gaseous In(OAc)⁻, doublet, anion of: (acetato)indium
functional: ωB97X-D3(BJ)
zero-point vibrational energy (ZPVE): 1.361 eV
lowest vibrational frequency in the harmonic approximation: 36 1/cm
highest harmonic vibrational frequency: 3160 1/cm

gaseous GeBr3I, name: tribromoiodogermane
functional: ωB97X-D3(BJ)
zero-point vibrational energy (ZPVE): 0.106 eV
lowest vibrational frequency in the harmonic approximation: 69 1/cm
highest harmonic vibrational frequency: 352 1/cm

gaseous RuHF, name: fluorohydridoruthenium
functional: ωB97X-D3(BJ)
remark: a ground state's spin is unsure
zero-point vibrational energy (ZPVE): 0.170 eV

gaseous Ru(CO)(PH3)⁻, doublet, anion of: carbonyl(phosphine)ruthenium
functional: ωB97X-D3(BJ)
zero-point vibrational energy (ZPVE): 0.919 eV
lowest vibrational frequency in the harmonic approximation: 59 1/cm
highest harmonic vibrational frequency: 2395 1/cm

gaseous WFCl5, name: pentachlorofluorotungsten
functional: ωB97X-D3(BJ)
zero-point vibrational energy (ZPVE): 0.254 eV
lowest vibrational frequency in the harmonic approximation: 83 1/cm
highest harmonic vibrational frequency: 674 1/cm

gaseous In(iPr-fmd)2⁻, singlet, rearranged, anion of: bis(N,N'-diisopropylformamidinato)indium
functional: ωB97X-D3(BJ)
zero-point vibrational energy (ZPVE): 11.726 eV

gaseous MoCl(NH2)⁻, sextet, anion of: amidochloromolybdenum
functional: ωB97X-D3(BJ)
remark: a ground state's spin is unsure
zero-point vibrational energy (ZPVE): 0.645 eV
lowest vibrational frequency in the harmonic approximation: 70 1/cm
highest harmonic vibrational frequency: 3594 1/cm

gaseous ReBr5⁻, quartet, anion of: rhenium pentabromide
functional: ωB97X-D3(BJ)
zero-point vibrational energy (ZPVE): 0.111 eV
lowest vibrational frequency in the harmonic approximation: 35 1/cm
highest harmonic vibrational frequency: 280 1/cm

gaseous AlH2(vinyl)⁻, doublet, anion of: dihydrido(vinyl)aluminium
functional: ωB97X-D3(BJ)
zero-point vibrational energy (ZPVE): 1.439 eV
lowest vibrational frequency in the harmonic approximation: 161 1/cm
highest harmonic vibrational frequency: 3147 1/cm

gaseous SiI2⁻, doublet, anion of: diiodosilylene
functional: ωB97X-D3(BJ)
zero-point vibrational energy (ZPVE): 0.041 eV

gaseous SnMeBr⁺, doublet, cation of: bromo(methyl)tin
functional: ωB97X-D3(BJ)
zero-point vibrational energy (ZPVE): 0.977 eV
lowest vibrational frequency in the harmonic approximation: 51 1/cm
highest harmonic vibrational frequency: 3233 1/cm

gaseous AlMe2(SiCl3)⁻, doublet, anion of: dimethyl(trichlorosilyl)aluminium
functional: ωB97X-D3(BJ)
zero-point vibrational energy (ZPVE): 2.079 eV

gaseous SiCl(NCO), name: chloro(isocyanato)silicon
functional: ωB97X-D3(BJ)
zero-point vibrational energy (ZPVE): 0.416 eV
lowest vibrational frequency in the harmonic approximation: 64 1/cm
highest harmonic vibrational frequency: 2359 1/cm

gaseous SnH3Ph, name: trihydrido(phenyl)tin
functional: ωB97X-D3(BJ)
zero-point vibrational energy (ZPVE): 3.043 eV

gaseous Y(SH)⁻, doublet, anion of: (sulfanyl)yttrium
functional: ωB97X-D3(BJ)
zero-point vibrational energy (ZPVE): 0.202 eV

gaseous WF5(OiPr)⁻, doublet, anion of: pentafluoro(isopropoxo)tungsten
functional: ωB97X-D3(BJ)
zero-point vibrational energy (ZPVE): 2.968 eV

gaseous TaCl2(OEt)⁻, doublet, anion of: dichloro(ethoxo)tantalum
functional: ωB97X-D3(BJ)
zero-point vibrational energy (ZPVE): 1.956 eV

gaseous HfMe4⁺, doublet, cation of: tetramethylhafnium
functional: ωB97X-D3(BJ)
zero-point vibrational energy (ZPVE): 3.654 eV

gaseous SiF2(SH)⁻, singlet, anion of: difluoro(sulfanyl)silicon
functional: ωB97X-D3(BJ)
zero-point vibrational energy (ZPVE): 0.379 eV
lowest vibrational frequency in the harmonic approximation: 41 1/cm
highest harmonic vibrational frequency: 2761 1/cm

gaseous Cu(NH2)⁻, doublet, anion of: amidocopper
functional: ωB97X-D3(BJ)
zero-point vibrational energy (ZPVE): 0.627 eV

gaseous SnCl2(C2H4)⁻, doublet, in loosely held pieces, anion of: dichloro(ethylene)tin
functional: ωB97X-D3(BJ)
zero-point vibrational energy (ZPVE): 1.459 eV

gaseous CoOCl2, name: dichlorooxocobalt
functional: ωB97X-D3(BJ)
zero-point vibrational energy (ZPVE): 0.141 eV

gaseous W(tBu)F5⁻, doublet, anion of: (tert-butyl)pentafluorotungsten
functional: ωB97X-D3(BJ)
zero-point vibrational energy (ZPVE): 3.587 eV

gaseous SbH(NHMe)2⁻, doublet, anion of: hydridobis(methylamido)antimony
functional: ωB97X-D3(BJ)
remark: the ion is at best metastable
zero-point vibrational energy (ZPVE): 3.045 eV